Computed values

cubic GeRu2Zr (No. 225), temperature: 300 by r2SCAN+rVV10 -> lattice thermal conductivity in its best direction at 300 K by the Boltzmann equation in r2SCAN 19.62 W/(m K), mean lattice thermal conductivity with one isotope of each element at 300 K by the Boltzmann equation in r2SCAN 24.70 W/(m K), share of the heat-carrying phonons' scattering that is by four-phonon collisions at 300 K by the Boltzmann equation in r2SCAN 10.8 %, free path beyond which half of the heat is carried at 300 K by the Boltzmann equation in r2SCAN 24.7 nm, lattice thermal conductivity along a at 300 K by the Boltzmann equation in r2SCAN 19.62 W/(m K), lattice thermal conductivity along b at 300 K by the Boltzmann equation in r2SCAN 19.62 W/(m K)